Zr4NS5 [C2/m, No. 12] was studied in r2SCAN, where its imaginary part of the interband dielectric function at 0.5 eV equals 9.0, its imaginary part of the interband dielectric function at 0.75 eV equals 2.6, its imaginary part of the interband dielectric function at 1 eV equals 0.75, its imaginary part of the interband dielectric function at 1.25 eV equals 1.8, its imaginary part of the interband dielectric function at 1.5 eV equals 9.7 and its imaginary part of the interband dielectric function at 2 eV equals 18.

PbSnO3 [Fd-3m] was studied in r2SCAN, where its imaginary part of the interband dielectric function at 0.5 eV equals 4.0, its imaginary part of the interband dielectric function at 0.75 eV equals 3.3, its imaginary part of the interband dielectric function at 1 eV equals 4.5, its imaginary part of the interband dielectric function at 1.25 eV equals 4.7, its imaginary part of the interband dielectric function at 1.5 eV equals 2.8 and its imaginary part of the interband dielectric function at 2 eV equals 1.7.

La6PtZn5 [Cmmm, No. 65] was studied in r2SCAN, where its imaginary part of the interband dielectric function at 3 eV equals 7.6 and its imaginary part of the interband dielectric function at 5 eV equals 8.8.

Within r2SCAN, La2Cu4Zn5 [Fmmm, No. 69] is found to have an imaginary part of the interband dielectric function at 0.5 eV of 88, an imaginary part of the interband dielectric function at 0.75 eV of 53, an imaginary part of the interband dielectric function at 1 eV of 38, an imaginary part of the interband dielectric function at 1.25 eV of 30, an imaginary part of the interband dielectric function at 1.5 eV of 21 and an imaginary part of the interband dielectric function at 2 eV of 18.

Within r²SCAN+rVV10, CsZnSbTe3 [Cmcm, No. 63] is found to have an imaginary part of the interband dielectric function at 0.5 eV of 18, an imaginary part of the interband dielectric function at 0.75 eV of 10, an imaginary part of the interband dielectric function at 1 eV of 7.7, an imaginary part of the interband dielectric function at 1.25 eV of 2.1, an imaginary part of the interband dielectric function at 1.5 eV of 8.1 and an imaginary part of the interband dielectric function at 2 eV of 4.6.

Na2GaAs2 [C2/m] was studied in r2SCAN, where its imaginary part of the interband dielectric function at 0.5 eV equals 5.6, its imaginary part of the interband dielectric function at 0.75 eV equals 1.5, its imaginary part of the interband dielectric function at 1 eV equals 1.6, its imaginary part of the interband dielectric function at 1.25 eV equals 2.1, its imaginary part of the interband dielectric function at 1.5 eV equals 3.5 and its imaginary part of the interband dielectric function at 2 eV equals 4.3.

Y3Ni2Au [P4/mmm, No. 123] was studied in r2SCAN, where its imaginary part of the interband dielectric function at 3 eV equals 7.3 and its imaginary part of the interband dielectric function at 5 eV equals 9.7.

CaZn2Al3 [P6/mmm] was studied in r2SCAN, where its imaginary part of the interband dielectric function at 0.5 eV equals 69, its imaginary part of the interband dielectric function at 0.75 eV equals 57, its imaginary part of the interband dielectric function at 1 eV equals 36, its imaginary part of the interband dielectric function at 1.25 eV equals 25, its imaginary part of the interband dielectric function at 1.5 eV equals 28 and its imaginary part of the interband dielectric function at 2 eV equals 28.

Within r2SCAN, BaPt4B [P6/mmm] is found to have an imaginary part of the interband dielectric function at 3 eV of 13 and an imaginary part of the interband dielectric function at 5 eV of 6.3.

Within r2SCAN, CaNi4Cu [P-6m2, No. 187] is found to have an imaginary part of the interband dielectric function at 0.5 eV of 60, an imaginary part of the interband dielectric function at 0.75 eV of 37, an imaginary part of the interband dielectric function at 1 eV of 41, an imaginary part of the interband dielectric function at 1.25 eV of 35, an imaginary part of the interband dielectric function at 1.5 eV of 32 and an imaginary part of the interband dielectric function at 2 eV of 19.

SrPd2Ag10 [Fmmm] was studied in r2SCAN, where its imaginary part of the interband dielectric function at 0.5 eV equals 85, its imaginary part of the interband dielectric function at 0.75 eV equals 54, its imaginary part of the interband dielectric function at 1 eV equals 27, its imaginary part of the interband dielectric function at 1.25 eV equals 16, its imaginary part of the interband dielectric function at 1.5 eV equals 12 and its imaginary part of the interband dielectric function at 2 eV equals 7.6.

Nb2RuIr5 [Pbam, No. 55] was studied in r2SCAN, where its imaginary part of the interband dielectric function at 0.5 eV equals 39, its imaginary part of the interband dielectric function at 0.75 eV equals 36, its imaginary part of the interband dielectric function at 1 eV equals 41, its imaginary part of the interband dielectric function at 1.25 eV equals 38, its imaginary part of the interband dielectric function at 1.5 eV equals 27 and its imaginary part of the interband dielectric function at 2 eV equals 41.

Within r2SCAN, Co3Pt [Pmmn, No. 59] is found to have an imaginary part of the interband dielectric function at 0.5 eV of 83, an imaginary part of the interband dielectric function at 0.75 eV of 45, an imaginary part of the interband dielectric function at 1 eV of 33, an imaginary part of the interband dielectric function at 1.25 eV of 37, an imaginary part of the interband dielectric function at 1.5 eV of 43 and an imaginary part of the interband dielectric function at 2 eV of 38.

Within r2SCAN, Hf2Co3Si [P63/mmc, No. 194] is found to have an imaginary part of the interband dielectric function at 0.5 eV of 56, an imaginary part of the interband dielectric function at 0.75 eV of 51, an imaginary part of the interband dielectric function at 1 eV of 49, an imaginary part of the interband dielectric function at 1.25 eV of 35, an imaginary part of the interband dielectric function at 1.5 eV of 35 and an imaginary part of the interband dielectric function at 2 eV of 25.

La2NiPt3P4 [P-4m2, No. 115] was studied in r2SCAN, where its imaginary part of the interband dielectric function at 0.5 eV equals 37, its imaginary part of the interband dielectric function at 0.75 eV equals 33, its imaginary part of the interband dielectric function at 1 eV equals 30, its imaginary part of the interband dielectric function at 1.25 eV equals 19, its imaginary part of the interband dielectric function at 1.5 eV equals 17 and its imaginary part of the interband dielectric function at 2 eV equals 14.

Within r2SCAN, Sc3PtAg2 [P4/mmm] is found to have an imaginary part of the interband dielectric function at 0.5 eV of 50, an imaginary part of the interband dielectric function at 0.75 eV of 18, an imaginary part of the interband dielectric function at 1 eV of 12, an imaginary part of the interband dielectric function at 1.25 eV of 7.5, an imaginary part of the interband dielectric function at 1.5 eV of 6.4 and an imaginary part of the interband dielectric function at 2 eV of 6.1.